Calculated properties

Calculations on LaPdCd2 (Cmcm) (r²SCAN geometry, a < c < b setting) with DFT-PBEsol yield a ballistic-limit conductance per cross-sectional area, current crossing the (111) plane of 0.410 ×10¹⁵ S/m². Calculations on fluorite-type PtIn2 with r2SCAN with spin–orbit coupling (remark: not checked against measurements) yield a ballistic-limit conductance per cross-sectional area, current crossing the (001) plane of 0.767 ×10¹⁵ S/m², a ballistic-limit conductance per cross-sectional area, current crossing the (110) plane of 0.743 ×10¹⁵ S/m², a ballistic-limit conductance per cross-sectional area, current crossing the (111) plane of 0.781 ×10¹⁵ S/m² and a mean ballistic G/A, averaged over all planes of 0.764 ×10¹⁵ S/m². With r2SCAN with spin–orbit coupling, we obtain for Li2PdGa (F-43m) (remark: not checked against measurements) a ballistic-limit conductance per cross-sectional area, current crossing the (001) plane of 0.929 ×10¹⁵ S/m², a ballistic-limit conductance per cross-sectional area, current crossing the (110) plane of 0.883 ×10¹⁵ S/m², a ballistic-limit conductance per cross-sectional area, current crossing the (111) plane of 0.900 ×10¹⁵ S/m² and a mean ballistic G/A, averaged over all planes of 0.903 ×10¹⁵ S/m². With r2SCAN with spin–orbit coupling, we obtain for MoP (P-6m2) (remark: not checked against measurements) a ballistic-limit conductance per cross-sectional area, current crossing the (0001) plane of 0.739 ×10¹⁵ S/m², a ballistic-limit conductance per cross-sectional area, current crossing the (10-10) plane of 0.595 ×10¹⁵ S/m², a ballistic-limit conductance per cross-sectional area, current crossing the (11-20) plane of 0.602 ×10¹⁵ S/m², a ballistic-limit conductance per cross-sectional area, current crossing the (10-11) plane of 0.685 ×10¹⁵ S/m² and a mean ballistic G/A, averaged over all planes of 0.659 ×10¹⁵ S/m². Calculations on Ca3Pb (Pm-3m) (r2SCAN-relaxed structure) with r2SCAN with spin–orbit coupling (remark: its Fermi surface is small, so slight doping could change this greatly; it has a gap, or nearly one, in some functional, so may be no metal; the lattice has imaginary phonons at 295 K in one or more functionals) yield a ballistic-limit conductance per cross-sectional area, current crossing the (001) plane of 0.0420 ×10¹⁵ S/m², a ballistic-limit conductance per cross-sectional area, current crossing the (110) plane of 0.0424 ×10¹⁵ S/m² and a ballistic-limit conductance per cross-sectional area, current crossing the (111) plane of 0.0436 ×10¹⁵ S/m². With LAK, we obtain for Lu5Tl3 (P63/mcm) (r2SCAN-relaxed structure) a ballistic-limit conductance per cross-sectional area, current crossing the (0001) plane of 0.237 ×10¹⁵ S/m², a ballistic-limit conductance per cross-sectional area, current crossing the (10-10) plane of 0.253 ×10¹⁵ S/m², a ballistic-limit conductance per cross-sectional area, current crossing the (11-20) plane of 0.258 ×10¹⁵ S/m² and a ballistic-limit conductance per cross-sectional area, current crossing the (10-11) plane of 0.261 ×10¹⁵ S/m². With r2SCAN with spin–orbit coupling, we obtain for Y3WB7 (Cmcm) (r²SCAN geometry, a < c < b setting) a ballistic-limit conductance per cross-sectional area, current crossing the (001) plane of 0.0900 ×10¹⁵ S/m², a ballistic-limit conductance per cross-sectional area, current crossing the (100) plane of 0.123 ×10¹⁵ S/m², a ballistic-limit conductance per cross-sectional area, current crossing the (010) plane of 0.0933 ×10¹⁵ S/m², a ballistic-limit conductance per cross-sectional area, current crossing the (110) plane of 0.123 ×10¹⁵ S/m², a ballistic-limit conductance per cross-sectional area, current crossing the (101) plane of 0.122 ×10¹⁵ S/m² and a ballistic-limit conductance per cross-sectional area, current crossing the (011) plane of 0.0930 ×10¹⁵ S/m². Calculations on LuPdSn (P-62m) (r2SCAN-relaxed structure) with DFT-r2SCAN yield a ballistic-limit conductance per cross-sectional area, current crossing the (0001) plane of 0.514 ×10¹⁵ S/m², a ballistic-limit conductance per cross-sectional area, current crossing the (10-10) plane of 0.206 ×10¹⁵ S/m², a ballistic-limit conductance per cross-sectional area, current crossing the (11-20) plane of 0.200 ×10¹⁵ S/m² and a ballistic-limit conductance per cross-sectional area, current crossing the (10-11) plane of 0.471 ×10¹⁵ S/m².